DFT results

Co2AlSi (Fm-3m, no. 225), ferromagnetic configuration by rVV10 -> second-order elastic constant C44 122.7 GPa, highest spin magnetic moment among all atomic sites 0.627 Bohr magnetons, VRH Poisson's ratio 0.283, longitudinal wave velocity of the polycrystalline aggregate 7.240 km s⁻¹, vt (polycrystal) 3.982 km s⁻¹, θD^el 591.0 K
Ti3N2O (C2/m, no. 12) by DFT-PBEsol -> K0 269 GPa
Ti2AlC MAX phase (P63/mmc), -1% uniaxial strain along [1-100] by DFT-HSE06 -> N(E) within ~0.2 eV of EF 0.240 states/eV per atom, energy difference ΔE with respect to the unstrained lattice 1.453 meV atom⁻¹, tension-positive uniaxial stress -3.368 GPa
SbGaSe2Te (R3m, no. 160), at a pressure of 4 GPa by rev-vdW-DF2 -> V/N 24.0 Å³ per atom
SrNiAgSi (R3m, no. 160) by r2SCAN-L -> N(E) within ~0.2 eV of EF 0.479 states/eV per atom, mean carrier speed at the Fermi energy 5.530 10⁵ m/s
calcium wolframate (CaWO4) (I4_1/a, no. 88), ε = +3% along [001], all other strain components zero by revTPSS -> computed Eg 4.17 eV
InGeBi (Cm, no. 8), using the InGeSb cell parameters by OFR2 -> N(E) within ~0.2 eV of EF 0.399 states/eV per atom
C14H10N4O4 (P-1, no. 2), ε = -2.4% along [100], all other strain components zero by HSE06+D3(BJ) -> computed minimum vertical band gap 4.215 eV
Ti4Pd (I4/mmm, no. 139) by DFT-PBEsol -> V/N 15.9 Å³ per atom
Hf4MoSe5Te5 (P3m1, no. 156) by rev-vdW-DF2 -> computed Eg 0.00 eV
MnNi3S4 (P-43m, no. 215) by DFT-r2SCAN -> E_form -0.55 eV per atom
H4MnO2Cl2 (C2/m), -1.5% uniaxial strain along [001] by LDA+U (remark: not the ground state) -> hole effective mass (harmonic mean over directions) 1.323 mₑ, highest spin magnetic moment among all atomic sites 4.511 Bohr magnetons
CuAgC8As6 (Cm, no. 8) by GAM -> N(E) within ~0.4 eV of EF 0.236 states/eV per atom
Fe5Co2Pd (I-4m2, no. 119) by MACE-MPA-0 (machine-learned potential) (remark: doubtful: the cells may differ in a second way, such as a distortion that only some of them made, so their differences needn't come from the stated change) -> V/N 12.3 Å³ per atom
CaH2S2 (P-3m1, no. 164) by r2SCAN+rVV10 -> theoretical density 1.858 g cm⁻³, nearest-neighbor distance averaged over all atoms 1.643 angstrom, unit cell dimension a 4.339 angstrom, unit-cell parameter c 5.821 angstrom, ⟨d⟩ from the Ca site to its 6 NNs 2.841 angstrom
Mn3CoMoGe3 (P6322) by PBEsol+DMFT -> largest long-lived d-shell local moment in the paramagnetic state 3.070 Bohr magnetons, maximum instantaneous local moment of a d shell 3.331 Bohr magnetons
Ir7Al (Fm-3m, no. 225) by DFT-PBEsol -> E_form -0.22 eV per atom
V3Ni (Pm-3n, no. 223), using the V3Ir cell parameters by rVV10 -> computed Eg 0.00 eV; vs measured: unstrained V3Ni (A15, Pm-3n): band gap 0 eV (a metal, no gap)
MoSiC2 (P-4m2, no. 115), at a pressure of 2.5 GPa by DFT-r2SCAN -> frequency of the lowest Γ-point optical mode (negative values denote imaginary frequencies) 211.1 cm-1
HgGaCl4 (P-1, no. 2) by evGW@r2SCAN -> computed minimum vertical band gap 6.053 eV
ScMnAsO (P4/nmm, no. 129), moments alternating up-down-up-down by DFT-PBEsol -> V/N 14.3 Å³ per atom
Ti4CoCu (P4/mmm, no. 123), +0.5% isotropic strain within the (110) plane by DFT-PBEsol -> unit cell dimension a 2.927 angstrom, unit-cell parameter c 10.07 angstrom, theoretical density 6.043 g cm⁻³, nearest-neighbor distance averaged over all atoms 2.607 angstrom, shortest Co–neighbor distance in the first coordination shell 2.541 angstrom, maximum first-shell bond length around cobalt 2.558 angstrom
Ba4Si2N4Br2ICl (P1, no. 1), using the Ba4C2N4Br2ICl cell parameters by HSE06+BSE -> exciton binding energy (lowest direct state) 1.334 eV
Tl2Ga2S3Se (R3m, no. 160) by MS0 (remark: doubtful: it includes the strain energy of another functional's geometry) -> E_form -0.35 eV per atom
PbSnZnSe3 (P3m1, no. 156) by DFT-PBEsol -> E_form -0.43 eV per atom
Rb2AuBi (Cmcm, no. 63) by DFT-PBEsol -> Hill-averaged shear modulus GH 5.86 GPa, E_VRH 15.46 GPa, VRH Poisson's ratio 0.320, longitudinal wave velocity of the polycrystalline aggregate 1.877 km s⁻¹, vt (polycrystal) 0.967 km s⁻¹
CdHgZnSe3 (P3m1, no. 156) by DFT-PBEsol -> second-order elastic constant C44 15.49 GPa, VRH Poisson's ratio 0.356, longitudinal wave velocity of the polycrystalline aggregate 3.472 km s⁻¹, vt (polycrystal) 1.639 km s⁻¹, θD^el 184.3 K
Mn2CoPtNi2 (P4mm, no. 99) by DFT-r2SCAN -> computed Eg 0.00 eV
W2MoTe6 (P-6m2, no. 187) by DFT-HSE06 -> computed minimum vertical band gap 1.279 eV
SrScAg2Ga2 (P-3m1, no. 164) by optB86b-vdW -> computed Eg 0.00 eV
BaLi4Y4 (I4/mmm, no. 139) by DFT-r2SCAN -> E_form 0.30 eV per atom
InAl5SbAs5 (P3m1, no. 156) by DFT-PBEsol -> average electron effective mass 0.13 mₑ